{"formula": "α-cristobalite SiO2(101) slab with single (Q3) silanols at a coverage of 4.9 nm⁻²", "case": "surface O atom (bonded to Si, and to Hf of the adsorbate; 0.3 Å below the adsorbate-free surface's top heavy atom) beside the adsorbed product of the step O-Hf(NEtMe)3* + tBuOH → O-Hf(NEtMe)2(OtBu)* + HNEtMe (earlier: Hf(NEtMe)4 binds at O-H and loses NEtMe as HNEtMe), coverage = 0.61/nm2", "xc": "HSE06 ΔSCF on r²SCAN+rVV10 geometries", "remark": "its lab check passed, but had no case like this; the product may have lower forms", "EB(O 1s) (adsorbate-free surface E_vac = 0, calibrated to one experimental line) [eV]": 536.36, "ΔBE(O 1s) vs. the substrate peak [eV]": -1.59}